Calculated properties

When V6RhCu (space group Pm-3) is calculated with a learned potential, harmonic, on a structure that the potential relaxed and DFT didn't, the wavenumber of the lowest-lying q = 0 optical phonon computed with an ML potential (negative for an unstable mode) is 141 cm⁻¹, the maximum phonon frequency at Γ from a machine-learned interatomic potential (no NAC) is 337 cm⁻¹, the lowest cell-doubling zone-boundary phonon frequency (MLIP, imaginary modes shown as negative) is 99 cm⁻¹, the largest imaginary phonon frequency from a machine-learning potential (given as negative, 0 if none) is 0 cm⁻¹, the phonon ω_max (MLIP) is 337 cm⁻¹ and the average phonon frequency from a machine-learning interatomic potential is 206 cm⁻¹.